First-principles data

Sr3Bi2O in Cmcm was studied in derived from Boltzmann transport at a constant relaxation time (r2SCAN's bands fitted to HSE06's, with spin-orbit coupling), and from Boltzmann transport with scattering in proportion to the density of states (r2SCAN's bands fitted to HSE06's, with spin-orbit coupling), where its thermopower of the undoped material at 300 K on which the two transport models agree equals 2 μV K⁻¹.